Calculated properties

crystal & symmetry & system & functional & calculated bandgap [eV] \\
\hline
ScTe & P6$_{3}$/mmc & ε$_{biax}$ = +1% in the (0001) plane & DFT (LDA) & 0.0 \\
Sr$_{2}$Ca$_{2}$AsBiO & I4mm & - & DD-r2SCANH & 1.7 \\